Computed values

α-cristobalite SiO$_{2}$(101) surface with 4.9 single silanol groups/nm², reaction B-O-H* + SiH3(NiPr2) → B-O-SiH3* + HNiPr2 (next cycle's ligand exchange; following O-H* + BCl3 → O-BCl2* + HCl and then O-BCl2* + H2O → O-BCl(OH)* + HCl and then O-BCl(OH)* + H2O → O-B(OH)2* + HCl; the grafted B is bonded to one O of the surface), periodic cell with a 1.63 nm² cross section; r2SCAN+rVV10; slab HOMO energy vs. vacuum before reaction: -8.05 eV; E$_{LUMO}$ of the slab vs. vacuum (before the step): -1.42 eV; energy of the slab's highest occupied state with respect to vacuum after reaction and desorption of any gaseous byproduct: -8.04 eV; vacuum-aligned lowest empty level of the slab after reaction and purge of any gaseous product: -1.46 eV